Computed values

1. Li3Bi in #194, (0001) face, 12.7 Å film: PBEsol electron affinity χ 2.3 eV
2. Ti2Ga in #194: PBE average DOS within approximately ±0.4 eV of the Fermi level 1.078 states/eV per atom
3. Nb2CN in #74, neutral antisite nitrogen on the carbon sublattice (site 2 of 2), 32-atom cell, from the pure elements: PET-OMAD-S (machine-learned potential) energy of formation -1.3 eV
4. YGe2SbTe5 in #156, tellurium-site arsenic (next to 3 Sb), 5% As: rev-vdW-DF2 lattice constant a 4.238 Å, average distance from the impurity site to the 3 nearest atoms 2.774 Å, lattice volume change on a per-atom basis -1.095 %
5. SrB6 in #221, (110) face, 8.9 Å film: HSE03 electron work function 4.9 eV; vs measured: SrB6 (Pm-3m): work function 2.67 eV (thermionic emission)
6. WO3 in #63, neutral hydrogen in an interstitial position, 32-atom cell, from the pure elements: MS2 (remark: doubtful: it includes the strain energy of another functional's geometry) energy of formation 2.4 eV
7. MgTiO3 in R32: SevenNet-0 (machine-learned potential) single-crystal elastic constant C44 69.11 GPa, highest Γ-point phonon frequency of the simulation cell 672.5 cm^-1
8. TaNbMo2As8 in Cm: r2SCAN average distance from Mo to its 11 nearest neighbors 2.822 Å